the reaction SiH2* → SiH* + H* on W(110) was studied in r2SCAN+rVV10//rev-vdW-DF2 (remark: not checked against measurements), where its reaction energy for separately adsorbed reactants and products equals -0.52 eV.

The reaction N-H* + SiMe2(NMe2)2 → N-SiMe2(NMe2)* + HNMe2 (SiMe2(NMe2)2 = bis(dimethylamino)dimethylsilane) on AlN(0001) with 75% of the surface Al atoms bearing NH2 and 25% bearing NH3 (1.00 nm² supercell) was studied in r2SCAN+rVV10 (remark: not checked against measurements; includes a surface proton's move; the polar slab has an unscreened field), where its E(adsorbed products) − E(separated reactants) equals 0.35 eV, its ΔE_r for non-interacting reactants going to non-interacting products equals 0.86 eV and its gaseous product desorption energy equals 0.51 eV.

the dissociation of adsorbed CH3C(CH2)OH into adsorbed CH3C(CH)OH and H on Ru(10-11) was studied in rev-vdW-DF2 (remark: not checked against measurements), where its reaction energy for separately adsorbed reactants and products equals -0.44 eV.

the reaction N2* → 2 N* on Mo(110) precovered with 5.3 CN per nm² (1.12 nm² cell) was studied in rev-vdW-DF2 (remark: not checked against measurements; the layer rearranges into a higher form than its reference, and a lower one may exist), where its reaction energy for separately adsorbed reactants and products equals -2.04 eV.

the elementary step C2H2* + O* → CHC* + OH* on Ir(211) was studied in rev-vdW-DF2 (remark: not checked against measurements), where its reaction energy for separately adsorbed reactants and products equals -0.07 eV.

Within RPBE//r2SCAN+rVV10, the reaction SiH2* → SiH* + H* (decomposition of an adsorbed fragment; the group's H moves to a surface Si atom that is two bonds from its site) bridging the two atoms of one dimer (Si and Si) on otherwise clean Si(001)-2×1, with one Ge atom in the nearest like top site that isn't bonded to the site (2.36 nm² cell) (remark: not checked against measurements; the path was followed in a higher electronic state) is found to have a ΔE_rxn of 0.21 eV.

Within rev-vdW-DF2, the loss of Cl from Al(N(CH3)2)Cl* to form Al(N(CH3)2)* and Cl* on the mixed Al/Rh termination of RhAl(110) (remark: this method puts whole depositions too far uphill) is found to have a reaction energy for separately adsorbed reactants and products of 0.45 eV.

Within r2SCAN+rVV10//rev-vdW-DF2, NbF2* + H* → NbF* + HF* on Si-terminated NbSi2(10-12) (remark: this method puts whole depositions too far uphill; the surface itself rearranges) is found to have a reaction energy for separately adsorbed reactants and products of 1.42 eV.

The reaction Hf(NMe2)4 → C8H23HfN4* + H* (by C-H scission; Hf(NMe2)4 = tetrakis(dimethylamido)hafnium) at a full inhibitor layer of trichloro(propyl)silane (bound by Si(nPr)Cl3 → SiC3H7Cl2* + Cl*; 2.0 per nm²) on clean copper (111) surface (1.48 nm² supercell) was studied in optB88-vdW//r2SCAN+rVV10 (remark: not checked against measurements; the inhibitors move aside, over an unknown barrier), where its E(adsorbed products) − E(separated reactants) equals -1.12 eV.

AlH2(N(CH3)2)(ads) → AlH2(ads) + N(CH3)2(ads) on Al3Sc(111) (Al/Sc-terminated) was studied in RPBE//rev-vdW-DF2 (remark: this method puts whole depositions too far uphill), where its reaction energy for separately adsorbed reactants and products equals 0.31 eV.

SiI2N(CH3)2* dissociation to N(CH3)2* + SiI2* on Si-terminated MoSi2(112) (tetragonal phase) was studied in rev-vdW-DF2 (remark: not checked against measurements; a pose with a barely broken bond is lower), where its reaction energy for separately adsorbed reactants and products equals 0.08 eV.

Within r2SCAN+rVV10, the reaction N-SiH2I* + NH2 → N-SiHI* + NH3 (hydrogen abstraction by a radical; following N-H* + SiH2I2 → N-SiH2I* + HI; the grafted Si is bonded to one NH of the surface) on (0001) face of β-Si3N4 bearing 6.0 NH2 and 6.0 NH per 100 Å² (1.50 nm² supercell) (remark: not checked against measurements) is found to have a final-state energy with the by-product desorbed, referenced to the isolated reactants of -0.92 eV, an E(adsorbed products before desorption) − E(separated reactants) of -1.24 eV and an energy required to desorb the gaseous product of 0.32 eV.

Within rev-vdW-DF2//r2SCAN+rVV10, the reaction OH* + AcOH → OAc* + H2O (AcOH = acetic acid) on hydroxylated monoclinic ZrO2(-111), with 4.5 bridging OH per nm² (1.33 nm² cell) (remark: not checked against measurements; the product isn't quite the equation's) is found to have an E(adsorbed products) − E(separated reactants) of -1.48 eV and a ΔE_r for non-interacting reactants going to non-interacting products of -1.00 eV.

The reaction [C5H7O2]* + Hf(NEtMe)4 → NEtMe* + [C5H7O2]Hf(NEtMe)3* (Hf(NEtMe)4 = tetrakis(ethylmethylamido)hafnium) at a full inhibitor layer of acetylacetone (enol) (bound by Hacac + OH* → C5H7O2* + H2O; 3.3 per nm²) on a-HfO2 with an OH site density of 6.7 sites/nm² (1.19 nm² supercell) was studied in ωB97M-V//r2SCAN+rVV10 (remark: not checked against measurements; a product has no bond to the surface, and might desorb; one patch of a glass that a learned potential made), where its E(adsorbed products) − E(separated reactants) equals -0.63 eV.

The etch step (*Si)3Si• + Cl2(g) → (*Si)3SiCl + Cl(g) (the dangling bond taking Cl from Cl2) on Si(111), with one H on each top Si atom (1.15 nm² cell) was studied in rev-vdW-DF2//r2SCAN+rVV10 (remark: not checked against measurements; other bonds change too; without the halogen atom's spin-orbit coupling), where its ΣE(isolated products) − ΣE(isolated reactants) equals -1.49 eV and its ΔE_rxn from isolated reactants to adsorbed products (before desorption) equals -3.10 eV.

the elementary step Si3H8* → SiH3SiH2SiH2* + H* on the Si-terminated (111) surface of CoSi2 at a preadsorbed Si coverage of 16.1 nm⁻² (surface cell area 1.12 nm²) was studied in optB88-vdW//rev-vdW-DF2 (remark: not checked against measurements), where its reaction energy for separately adsorbed reactants and products equals -0.92 eV.